DFT results

## bare β-Si3N4 (0001) surface, surface N atom (bonded to 2 Si, and to C of the adsorbate; 0.3 Å below the adsorbate-free surface's top heavy atom; one of 2 alike) beside reacted hexafluoroacetylacetone (enol) (split into C5HF6O2 (on N and Si) and H (on N)), adsorbed at an areal density of 0.67/nm²
r²SCAN+rVV10 results
remark: the surface is metastable, as it has a lower form; other products may be lower
smallest bond length d(N–Si): 1.71 Å
distance from N to its farthest bonded Si neighbor: 1.72 Å
interatomic distance of the N-C bond (substrate to adsorbate): 1.46 Å